Computed values

wurtzite AlN(0001) thin-film capacitor with its top and bottom Pt(110) electrodes shorted together, tFE = 8 cation layers, Pt (FCC) strained to match the FE, single domain, abrupt metal/FE interfaces | r2SCAN+rVV10 (remark: not checked against measurements) | electrode ε2 (lower principal value, matched to film, tensile +) -3.5 % | maximum principal strain of the electrode matched to the film (tensile positive) -1.5 %
amorphous-phase InGaZnO4, Zn atom (bonded to 5 O; 3.90 Å from the defect) at interstitial H (charge -1; as a hydroxyl; nearest metals Zn at 2.2 Å, Ga at 2.4 Å, Ga at 2.6 Å, In at 2.7 Å and Ga at 3.1 Å) | HSE06 on r2SCAN geometries (remark: such values missed their lab check; a learned potential made the glass; the structure isn't a minimum in HSE06; metals trap two of the electrons, and in HSE06 such forms are almost never as stable as charge +1; includes a lasting rearrangement of the glass) | C_Q(⁶⁷Zn) 11.0 MHz
the gas-phase dissociative electron attachment e⁻ + SbF2Br → SbFBr⁻ + F | B2GP-PLYP-D3(BJ)//ωB97X-D3(BJ) (remark: not checked against measurements; a ground state's spin is unsure) | 0 K thermochemical threshold energy 3.06 eV
bare (0001) face of cobalt, reaction Hf(NMe2)4 → Hf(NMe2)3* + NMe2* (Hf(NMe2)4 = tetrakis(dimethylamido)hafnium) at a full inhibitor layer of aniline (bound by aniline → C6H6N* + ½ H2; 2.0 per nm²), lateral cell area 1.47 nm², under 10 Pa of gas | transition-state theory on r2SCAN+rVV10 (remark: not checked against measurements; the inhibitors move aside, over an unknown barrier; with estimated vibrations) | log10 of the frequency factor for reaction of the adsorbed molecule in s⁻¹ at 250 °C 9.9 | lg(k/s⁻¹) for the reaction starting from the adsorbed state, 250 °C 1.7
amorphous SiO2 surface with an OH density of 4.1 nm⁻², reaction O-H* + Ru(EtCp)2 → O-Ru(EtCp)* + EtCpH (Ru(EtCp)2 = bis(ethylcyclopentadienyl)ruthenium) at a full inhibitor layer of dichlorodimethylsilane (bound by SiMe2Cl2 + H* → SiC2H6Cl* + HCl; 2.8 per nm²), lateral cell area 1.45 nm², under 10 Pa of gas | transition-state theory on HSE06-D3(BJ)//r2SCAN+rVV10 (remark: not checked against measurements; one patch of a glass that a learned potential made; the slab has a lower form; with estimated vibrations) | base-10 logarithm of the per-site net rate in s⁻¹ at 150 °C, assuming no competing reactions -27.0 | base-10 logarithm of the per-site net rate in s⁻¹ at 250 °C, assuming no competing reactions -22.5 | base-10 logarithm of the per-site net rate in s⁻¹ at 350 °C, assuming no competing reactions -19.4
fourth transition state in the aqueous cleavage of the Si-N bond of Si(NH2)3-N(CH3)SiH3 (a cluster model of SiCN) by water (helped by H3PO4), 3 further explicit waters, etchant at 1 mol/L, associative path; at this point: Si-O forms | B3LYP-D4/C-PCM | d(Si–N) for the bond to the leaving group 1.710 Å | imaginary frequency magnitude 70 cm⁻¹ | interatomic distance r(Si-O) for the developing bond 3.145 Å | ∠(forming bond, bond to LG) 162 °
MgO, Zn_i, charge state +2, free-carrier scattering neglected | PBEsol (partly with r2SCAN force constants) + T-matrix and Boltzmann transport (remark: the same calculation in r2SCAN missed its lab check on dopants that give free carriers; the defect's scattering is probably a little low) | defect concentration nd that lowers κL by 10% at 300 K 1e+19 cm⁻³ | defect concentration nd that lowers κL by 50% at 300 K 1.5e+20 cm⁻³
CHCOH(ads) → CCOH(ads) + H(ads) on the Rh(211) surface | optB88-vdW//rev-vdW-DF2 (remark: not checked against measurements) | ΔE_rxn (species adsorbed separately) -0.15 eV
t-Hf0.5Zr0.5O2 (110) slab in vacuum (P42/nmc, 2 cation layers), 3.6 x 3.6 x 5.2 Å reference cell for hkl, interleaved Hf and Zr planes, top and bottom surfaces each with 2 H2O adsorbed per 26 Å² cell | r2SCAN+rVV10 (remark: not checked against measurements) | cation layer 1 effective coordination number (layers numbered from the surface, mean of top and bottom) 7.0
the gas-phase dissociative ionization e⁻ + ZrCl2(NH2) → ZrCl(NH2)⁺ + Cl + 2 e⁻ | B2GP-PLYP-D3(BJ)//ωB97X-D3(BJ) (remark: not checked against measurements) | 0 K thermochemical threshold energy 12.00 eV
HfCl4 adsorbed on bare TiN(100), coverage 0.86 per nm², intact | rev-vdW-DF2 | length of the shortest adsorbate-to-surface Hf-N bond 2.03 Å
Si(111) covered by 1 ML H (one per top Si atom), etch step (*Si)SiHF2 → *SiF + SiHF(g) (SiHF leaving), surface area of 1.15 nm² per cell | RPBE//r2SCAN+rVV10 (remark: r2SCAN+rVV10 missed its lab check on desorption) | reaction energy with the separated products as the final state 2.25 eV